At the RPBE level, the (110) surface of Cu2HfSn in Fm-3m, No. 225 (remark: on (110), O next to Hf, H to Cu and Hf) shows a dissociation barrier of adsorbed H2O (RPBE) of 0.50 eV, a DFT-RPBE transition state energy for dissociative chemisorption of H2O of -0.135 eV and a DFT-RPBE energy of side-by-side H2O dissociation products of -1.74 eV.